{"compound": "TlGaS2", "system": "sheet, on the lattice of TlGaSe2", "method": "r²SCAN", "remark": "doubtful", "CBM depth below vacuum [eV]": 4.81}
{"compound": "ordered WSe₁.₅Te₀.₅", "system": "atomically thin sheet, +2.25% in-plane uniaxial strain perpendicular to the shortest lattice vector, other dimensions fixed", "method": "GGA-PBEsol", "remark": "doubtful", "CBM depth below vacuum [eV]": 4.00}